First-principles data

DFT (PBEsol) run on Ti2MoC2Si [P3m1, No. 156] finished: volume per atom = 11.7 A^3/atom
DFT (PBEsol) run on Mg2CdO3 [P42/mmc] finished: volume per atom = 16.4 A^3/atom
DFT (PBEsol) run on TiMoCu [P4/nmm, No. 129] finished: enthalpy of formation = -0.17 eV/atom
rVV10 run on C2F6S [P21/m, No. 11] finished: softest optical mode frequency at q = 0 (negative if unstable) = -32.41 1/cm